Calculated properties

compound  case  functional  remark  optical permittivity perpendicular to c  optical permittivity along c
wurtzite-structure GaN containing 12.5 at.% beryllium and 12.5 at.% germanium relative to total cations  relaxed lattice parameters and positions (zero stress), one Ga₃₆Be₆Ge₆N₄₈ SQS, no configurational averaging  DFT (PBEsol)  the same calculation in r2SCAN+rVV10 missed its lab check  5.83  6.06